{"compound": "bare TiN(100)", "system": "TiCl4 adsorbed on a full inhibitor layer of acetic acid (bound by AcOH → C2H3O2* + ½ H2; 5.6 per nm²), less one molecule per cell,, 1.78 nm² cell, gas at 10 Pa", "method": "transition-state theory on optB88-vdW//r2SCAN+rVV10", "remark": "not checked against measurements; with estimated vibrations", "log10 of the equilibrium fractional coverage of the molecular (non-dissociated) precursor state at 250 °C, ignoring its reactions": 0.0}
{"compound": "bare (110) face of tungsten", "system": "dicarbonyl(cyclopentadienyl)cobalt adsorbed, 1.13 nm² cell, gas at 10 Pa", "method": "transition-state theory on optB88-vdW//r2SCAN+rVV10", "remark": "not checked against measurements; the adsorbed molecule has a nearly broken bond", "log10 of the equilibrium fractional coverage of the molecular (non-dissociated) precursor state at 250 °C, ignoring its reactions": 0.0}
{"compound": "bare (111) face of copper", "system": "HfCl4 adsorbed on a full inhibitor layer of butylphosphonic acid (bound by BuPO3H2 → PC4H10O3* + ½ H2; 5.4 per nm²), less one molecule per cell,, 1.48 nm² cell, gas at 10 Pa", "method": "transition-state theory on r2SCAN+rVV10", "remark": "not checked against measurements; the adsorbed precursor has a lower state, perhaps behind a barrier; the reference layer relaxed to a lower form; with estimated vibrations", "log10 of the equilibrium fractional coverage of the molecular (non-dissociated) precursor state at 250 °C, ignoring its reactions": -10.4}
{"compound": "bare Si(100), with buckled dimers (p(2×2))", "system": "SnCl4 adsorbed, 1.18 nm² cell, gas at 10 Pa", "method": "transition-state theory on optB88-vdW//r2SCAN+rVV10", "remark": "not checked against measurements; a lower, reacted state exists", "log10 of the equilibrium fractional coverage of the molecular (non-dissociated) precursor state at 250 °C, ignoring its reactions": -5.5}
{"compound": "bare (0001) face of ruthenium", "system": "tetrakis(dimethylamido)titanium adsorbed on a full inhibitor layer of bis(dimethylamino)dimethylsilane (bound by SiMe2(NMe2)2 → SiC6H17N2* + ½ H2; 1.9 per nm²), 1.57 nm² cell, gas at 10 Pa", "method": "transition-state theory on rev-vdW-DF2//r2SCAN+rVV10", "remark": "not checked against measurements; with estimated vibrations", "log10 of the equilibrium fractional coverage of the molecular (non-dissociated) precursor state at 250 °C, ignoring its reactions": -10.5}
{"compound": "hydroxylated m-ZrO2(-111) with 4.5 × 10¹⁴ bridging OH/cm²", "system": "H2O adsorbed on a full inhibitor layer of butylphosphonic acid (bound by BuPO3H2 + OH* → PC4H10O3* + H2O; 4.5 per nm²), 1.33 nm² cell, gas at 10 Pa", "method": "transition-state theory on HSE06-D3(BJ)//r2SCAN+rVV10", "remark": "r2SCAN+rVV10 missed its lab check on layers' densities and losses; the reference surface relaxed to a lower form", "log10 of the equilibrium fractional coverage of the molecular (non-dissociated) precursor state at 250 °C, ignoring its reactions": -7.9}
{"compound": "bare (111) face of platinum", "system": "tetrakis(dimethylamido)hafnium adsorbed on a full inhibitor layer of acetylacetone (enol) (bound by Hacac → C5H7O2* + ½ H2; 2.4 per nm²), less one molecule per cell,, 1.67 nm² cell, gas at 10 Pa", "method": "transition-state theory on r2SCAN+rVV10", "remark": "not checked against measurements; with estimated vibrations", "log10 of the equilibrium fractional coverage of the molecular (non-dissociated) precursor state at 250 °C, ignoring its reactions": -3.2}
{"compound": "bare (110) face of molybdenum", "system": "bis(tert-butylimido)bis(dimethylamido)molybdenum adsorbed, 1.54 nm² cell, gas at 10 Pa", "method": "transition-state theory on rev-vdW-DF2//r2SCAN+rVV10", "remark": "this method missed its lab check on desorption", "log10 of the equilibrium fractional coverage of the molecular (non-dissociated) precursor state at 250 °C, ignoring its reactions": 0.0}
{"compound": "a-TiO2 with a surface OH coverage of 4.1 per nm²", "system": "acetic acid adsorbed, 1.46 nm² cell, gas at 10 Pa", "method": "transition-state theory on rev-vdW-DF2//r2SCAN+rVV10", "remark": "not checked against measurements; one patch of a glass that a learned potential made", "log10 of the equilibrium fractional coverage of the molecular (non-dissociated) precursor state at 250 °C, ignoring its reactions": -3.2}
{"compound": "a-SiO2 with a surface OH coverage of 4.1 per nm²", "system": "RuO4 adsorbed on a full inhibitor layer of methanesulfonic acid (bound by MeSO3H + OH* → CH3SO3* + H2O; 3.4 per nm²), less one molecule per cell,, 1.45 nm² cell, gas at 10 Pa", "method": "transition-state theory on ωB97M-V//r2SCAN+rVV10", "remark": "not checked against measurements; one patch of a glass that a learned potential made; the slab has a lower form; with estimated vibrations", "log10 of the equilibrium fractional coverage of the molecular (non-dissociated) precursor state at 250 °C, ignoring its reactions": -6.6}
{"compound": "amorphous Al2O3 slab terminated by 7.2 F per nm²", "system": "MoO2Cl2 adsorbed on a full inhibitor layer of aniline (bound by aniline → aniline*; 0.9 per nm²), 1.11 nm² cell, gas at 10 Pa", "method": "transition-state theory on ωB97M-V//r2SCAN+rVV10", "remark": "not checked against measurements; one patch of a glass that a learned potential made; the slab has a lower form; with estimated vibrations", "log10 of the equilibrium fractional coverage of the molecular (non-dissociated) precursor state at 400 °C, ignoring its reactions": -6.5}
{"compound": "SiC (4H polytype, (0001) surface, one H bound to each top Si)", "system": "bis(cyclopentadienyl)ruthenium adsorbed, 0.98 nm² cell, gas at 10 Pa", "method": "transition-state theory on rev-vdW-DF2//r2SCAN+rVV10", "remark": "not checked against measurements; on the hexagonally stacked one of this polytype's two terraces", "log10 of the equilibrium fractional coverage of the molecular (non-dissociated) precursor state at 250 °C, ignoring its reactions": -9.3}
{"compound": "a-Si3N4 surface bearing 4.3 NH2 groups and 4.3 NH groups per nm²", "system": "tetraisopropoxohafnium adsorbed, 2.33 nm² cell, gas at 10 Pa", "method": "transition-state theory on HSE06-D3(BJ)//r2SCAN+rVV10", "remark": "not checked against measurements; one patch of a glass that a learned potential made; the slab has a lower form", "log10 of the equilibrium fractional coverage of the molecular (non-dissociated) precursor state at 250 °C, ignoring its reactions": -0.2}
{"compound": "Ge(100)-p(2×2) (bare surface, buckled dimers)", "system": "GeH4 adsorbed, 1.28 nm² cell, gas at 10 Pa", "method": "transition-state theory on rev-vdW-DF2//r2SCAN+rVV10", "remark": "this method missed its lab check on desorption", "log10 of the equilibrium fractional coverage of the molecular (non-dissociated) precursor state at 250 °C, ignoring its reactions": -8.1}
{"compound": "native oxide of tungsten, modeled as amorphous WO3 with 4.1 OH per nm²", "system": "MoO2Br2 adsorbed, 1.46 nm² cell, gas at 10 Pa", "method": "transition-state theory on r2SCAN+rVV10", "remark": "not checked against measurements; one patch of a glass that a learned potential made", "log10 of the equilibrium fractional coverage of the molecular (non-dissociated) precursor state at 250 °C, ignoring its reactions": -6.6}